DFT results

| formula | symmetry | system | method | remark | γ$_{surf}$ [J/m2] |
|---|---|---|---|---|---|
| (120)-oriented Sc$_{4}$MgCu$_{4}$Zn surface | P4/m | - | r²SCAN | - | 1.42 |
| (01$\bar{1}$3)-oriented PdPtIn$_{2}$ surface | P$\bar{3}$m1 | - | r²SCAN | - | 0.88 |
| (0001)-oriented CsSc$_{2}$PaS$_{4}$ surface | P6$_{3}$/mmc | - | r²SCAN | - | 0.37 |
| (001)-oriented Zr$_{4}$Au$_{2}$C$_{3}$ surface | P4/mmm | - | r²SCAN | - | 0.94 |
| (101)-oriented B$_{2}$AsP surface | I$\bar{4}$2d | - | r²SCAN | may be polar | 1.99 |
| (001)-oriented ZrAg$_{6}$Al$_{2}$ surface | I4/mmm | - | PBEsol | - | 1.06 |
| (11$\bar{2}$0)-oriented Lu$_{3}$Y$_{3}$MoSb$_{2}$ surface | P$\bar{6}$2m | - | r²SCAN | - | 1.05 |
| (10$\bar{1}$7)-oriented Ti$_{3}$Al$_{2}$N$_{2}$ surface | R$\bar{3}$m | - | r2SCAN+rVV10 | - | 1.55 |
| (230)-oriented ZnGa$_{2}$SnN$_{4}$ surface | Pmn2$_{1}$ | - | r2SCAN+rVV10 | - | 1.93 |
| (100)-oriented BaHfSe$_{3}$ surface | Pnma | - | r2SCAN+rVV10 | - | 0.65 |
| (331)-oriented NiGaAl surface | F$\bar{4}$3m | without spin polarization | r²SCAN | - | 1.54 |
| (001)-oriented Zr$_{5}$Ir$_{3}$Au$_{7}$ surface | I4mm | - | r²SCAN | - | 1.61 |